DFT results

We ran DFT-r2SCAN on ordered Hf0.5Ti1.5Ru (P4/mmm, No. 123) and found that its mean interband ε2 from 800 to 2500 nm is 37.
When SrCu2P4 (I4/mmm, No. 139) is calculated with DFT-r2SCAN, the mean interband ε2 from 800 to 2500 nm is 15.